{"compound": "DyAl3B4O12", "space_group": "R32", "method": "r2SCAN meta-GGA", "largest single-site spin moment (m_max) [μB]": 4.907}
{"compound": "In2Te", "space_group": "Cmcm", "method": "r2SCAN+SOC", "remark": "doubtful: it includes the strain energy of another functional's geometry", "formation energy [eV atom⁻¹]": -0.25, "measured": "In2Te (phase not stated): formation enthalpy -19 kcal/mol (298 K)"}